First-principles data

r2SCAN meta-GGA run on Ta4Al2CN (space group P-3m1), neutral N vacancy, 32-atom cell, from the pure elements finished: formation energy = 2.12 eV
r2SCAN meta-GGA run on tetragonal Hg2OS (space group I-42d, No. 122) finished: elastic constant C44 = 14.47 GPa, Poisson's ratio (Hill average) = 0.448, longitudinal speed of sound in a polycrystal = 3.155 km/s, transverse speed of sound in a polycrystal = 0.972 km/s, elastic Debye temperature = 118.4 K
WC run on rhombohedral InGaZnO4 (space group R3m, No. 160), Ta incorporated on the Zn sublattice, substitution level 1/4 (remark: doubtful: it includes the strain energy of another functional's geometry) finished: substitution energy = 0.13 eV
r²SCAN+SOC run on monoclinic WMoSiGe3 (space group Cm, No. 8) finished: density of states within about 0.2 eV of the Fermi level = 0.140 states/eV per atom
SCAN+rVV10 run on Hf8Sn (space group I4/mmm), (110) surface, 13.4 Å film finished: work function = 4.23 eV
rVV10 run on monoclinic SbTeBr (space group C2/m, No. 12), neutral missing Br atom, 36-atom supercell finished: calculated widest gap near the Fermi level = 0.354 eV, calculated gap between filled and empty levels = 0.000 eV
r2SCAN meta-GGA run on orthorhombic Ag2SnSe2Te (space group Cmc21, No. 36), (010) surface plane, 3.8 Å thin film finished: ionization potential = 5.23 eV
TM run on hexagonal IrAl3 (space group P63/mmc, No. 194) finished: density of states within about 0.4 eV of the Fermi level = 0.226 states/eV per atom
DFT (PBEsol) run on tetragonal PdTi2Ge2 (space group P4/mbm, No. 127), (100) surface plane, 9.6 Å thin film finished: density of states within about 0.2 eV of the Fermi level = 0.996 states/eV per atom
r²SCAN+D4 run on rhombohedral MgZn6S7 (space group R3m, No. 160), Cl incorporated on the S sublattice (site 7 of 7), substitution level 1/21 finished: substitution energy = 2.04 eV
HSE06 hybrid DFT run on monoclinic BaGe3Se4 (space group Pm, No. 6), P incorporated on the Se sublattice (site 4 of 4), substitution level 1/16 (remark: doubtful: the cells may differ in a second way, such as a distortion that only some of them made, so their differences needn't come from the stated change) finished: calculated widest gap near the Fermi level = 0.821 eV, calculated gap between filled and empty levels = 0.000 eV
DFT-LDA run on orthorhombic SrCaY4O8 (space group Amm2, No. 38) (remark: doubtful: it includes the strain energy of another functional's geometry) finished: energy of mixing from SrY2O4 and CaY2O4 in the Cmcm structure = 1.465 meV/atom
HSE06 hybrid DFT run on orthorhombic Rb2RhCo2S4 (space group Fmmm, No. 69) finished: largest spin moment on one atom = 1.210 μB
HSE03 run on monoclinic AuAlS2 (space group P2/c, No. 13), (010) surface plane, 7.1 Å thin film finished: ionization potential = 5.78 eV
v2-sregTM run on tetragonal ZrCd (space group P4/nmm, No. 129) finished: density of states within about 0.2 eV of the Fermi level = 0.726 states/eV per atom, mean Fermi velocity = 3.862 10⁵ m/s
vdW-DF3-opt1 run on orthorhombic Ag3PSe4 (space group Pmn21, No. 31), Pd incorporated on the P sublattice, substitution level 1/4 (remark: doubtful: it includes the strain energy of another functional's geometry) finished: substitution energy = 0.97 eV
DFT (PBEsol) run on monoclinic MoCrAs2P2 (space group Cm, No. 8) finished: formation energy = -0.40 eV/atom
AM05 run on tetragonal BaPtSi3 (space group I4mm, No. 107), Ag incorporated on the Pt sublattice, substitution level 1/5 finished: density of states within about 0.4 eV of the Fermi level = 0.325 states/eV per atom
OFR2 run on V6MoGe (space group Pm-3) finished: volume = 13.5 Å³/atom
HISS run on As2O3, Si incorporated on the As sublattice (site 2 of 2) in a sheet, substitution level 1/8 (remark: doubtful) finished: electron affinity = 2.33 eV
r²SCAN+SOC run on tetragonal MoPt4 (space group I4/m, No. 87), (100) surface plane, 12.4 Å thin film finished: work function = 5.26 eV
PET-MAD-S 1.6 (machine-learned potential) run on Ca2Cu3Ga (space group P63/mmc) finished: bulk modulus = 62 GPa
r2SCAN meta-GGA run on tetragonal RuIr4 (space group I4/m, No. 87), (100) surface plane, 9.0 Å thin film finished: work function = 5.14 eV
r2SCAN meta-GGA run on trigonal Ni6AuAg3In2 (space group P3m1, No. 156), neutral antisite Au on the In sublattice (13-fold site), 36-atom supercell finished: mean outward shift of the defect site's first shell of neighbours = -0.018 Å, largest shift of a host atom = 0.085 Å